{"compound": "Na2UTeO7", "space_group": "Ama2", "system": "electrons", "method": "HSE06 + spin-orbit coupling", "remark": "The electrons are so heavy that they may hop rather than move in bands, which the calculation assumes", "highest power factor over relaxation time (300 K) [×10¹⁰ W/(m K² s)]": 3.8, "highest power factor over relaxation time (600 K) [×10¹⁰ W/(m K² s)]": 3.1, "highest power factor over relaxation time (900 K) [×10¹⁰ W/(m K² s)]": 2.7}